## Ga23Si2As12P11 (P3m1), (11-20) surface
DFT (r2SCAN) results
surface energy per unit area: 0.81 J m⁻²

## Ti2CO (R-3m), (10-17) surface
DFT (r2SCAN) results
surface energy per unit area: 1.81 J m⁻²